First-principles data

formula & space group & system & functional & result & lab value \\
\hline
tetragonal WB & - & - & PBE & cell length a 3.144 Å; unit-cell parameter c 17.00 Å & a = 3.115, c = 16.93 Å (α, MoB type) \\
Hf₃VSe₈ & - & point defect As_Se (next to 3 Hf) in a sheet, 12.5% As-doped & PBEsol & cell length a 7.168 Å; vertical height h between the lowest and highest atoms 3.318 Å; average distance from the impurity site to the 3 nearest atoms 2.651 Å & - \\
ordered AlP₀.₇₅Sb₀.₂₅ & R3m & - & PBEsol & cell length a 3.978 Å; unit-cell parameter c 39.22 Å & - \\
GeSb₂SeTe₃ & - & isolated sheet & PBEsol & cell length a 4.126 Å; vertical height h between the lowest and highest atoms 10.64 Å & - \\